DFT results

Sc5As4S in Immm, orthorhombic, (010) surface plane; r2SCAN; work function: 3.74 eV
HfMoN in P4/nmm, tetragonal, (001) surface plane; r2SCAN; work function: 2.95 eV
Sr4Te3 in R-3m, rhombohedral, (0001) surface plane; r2SCAN+rVV10; work function: 3.48 eV
Cr3Si-type V3As, (310) surface plane; PBEsol; work function: 4.11 eV
Pr2Ir3Al in P63/mmc, hexagonal, (10-11) surface plane; PBEsol; work function: 3.07 eV
HfNiGa in P-62m, hexagonal, (10-11) surface plane, no spin; r2SCAN; work function: 3.71 eV
PrSn3 in Pm-3m, (221) surface; r2SCAN+rVV10; work function: 3.81 eV
β-diniobium nitride in P-31m, trigonal, (11-21) surface plane; r2SCAN; work function: 4.08 eV
CuSb in P63/mmc, hexagonal, (11-22) surface plane; PBEsol; work function: 4.49 eV
Ni3Ir2 in R-3m, rhombohedral, (01-12) surface plane; r2SCAN; work function: 5.01 eV
Li4Pr3Ge4 in Immm, orthorhombic, (010) surface plane; r2SCAN; work function: 3.02 eV
Zr4NbGa3 in I4/mcm, tetragonal, (100) surface plane; r2SCAN; work function: 3.80 eV
Mn2Co3Al in Cmmm, orthorhombic, (131) surface plane; RPBE; work function: 4.51 eV
NaLaPb2 in P4/mmm, (111) surface; r2SCAN; work function: 3.31 eV
USbAs in P4/nmm, tetragonal, (111) surface plane; r2SCAN+rVV10; work function: 4.14 eV
PtSbI in P42/mmc, tetragonal, (100) surface plane; r2SCAN+rVV10; work function: 6.08 eV
Sc3V2Si3 in P63/mcm, (10-12) surface; r2SCAN; work function: 3.78 eV
Mg4Ag5In in P4/mmm, (111) surface; r2SCAN; work function: 4.12 eV
FePt8 in I4/mmm, tetragonal, (301) surface plane; r2SCAN; work function: 5.51 eV
ScBe5 in P6/mmm, hexagonal, (30-31) surface plane; r2SCAN; work function: 4.00 eV
Sc3GeSe2 in Immm, orthorhombic, (010) surface plane; r2SCAN+rVV10; work function: 3.36 eV
Ta4V9 in R-3m, rhombohedral, (10-14) surface plane; r2SCAN; work function: 3.95 eV
SrAuCd in Pnma, (101) surface; r2SCAN; work function: 2.70 eV
YScAl in Cmcm, orthorhombic, (031) surface plane; r2SCAN; work function: 3.14 eV
ThGe in Fm-3m, cubic, (100) surface plane; r2SCAN+rVV10; work function: 3.96 eV
Ti2Ni3Ge in P63/mmc, hexagonal, (11-20) surface plane; r2SCAN; work function: 4.44 eV
Zr4CoPd in P4/mcc, (211) surface, no spin; r2SCAN; work function: 3.90 eV
Zr9O2N4 in P-3c1, (01-14) surface; PBEsol; work function: 3.00 eV
Ti4C3 in C2/m, monoclinic, (101) surface plane; r2SCAN; work function: 3.65 eV
Ba2NpNbO6 in C2/m, monoclinic, (010) surface plane; r2SCAN; work function: 3.10 eV
Zr3N in P63/mmc, hexagonal, (10-12) surface plane; r2SCAN; work function: 3.67 eV
C54 titanium digermanide in Fddd, orthorhombic, (111) surface plane; r2SCAN+rVV10; work function: 4.47 eV